Formula & Space group & Method & EFG V$_{zz}$ (Lu) [×10²¹ V/m²] & (V$_{xx}$ − V$_{yy}$)/V$_{zz}$ at the Lu site & Modulus of the lutetium nuclear quadrupole coupling e²Qq/h [MHz] & Maximum lutetium nuclear quadrupole resonance (NQR) frequency [MHz] & EFG V$_{zz}$ (Sc) [×10²¹ V/m²] & (V$_{xx}$ − V$_{yy}$)/V$_{zz}$ at the Sc site \\
\hline
LuScCoSi2 & C2/m & r2SCAN & -8.80 & 0.89 & 743 & 146 & 0.53 & 0.55 \\